| Formula | Symmetry | Theory | Site moments (Cu) [μB] | Site moments (Pu) [μB] |
|---|---|---|---|---|
| CuN₄Pu₂Sr | Cmcm, #63 | DFT-r2SCAN | -0.18 | 3.43 |